DFT results

BEEF-vdW predicts that Gd3InO (Pm-3m) has a magnetic moment of 4.26 Bohr magnetons per atom.
SOGGA11 gives Fe2CrMn (Fm-3m) a C12 of 145.2 GPa, a C44 of 115.7 GPa, a maximum spin magnetic moment on a single atom of 2.257 μ_B, a Poisson's ratio (Hill) of 0.307, a longitudinal acoustic velocity (polycrystalline average) of 5.996 km/s and a transverse elastic wave velocity in the polycrystal of 3.164 km/s.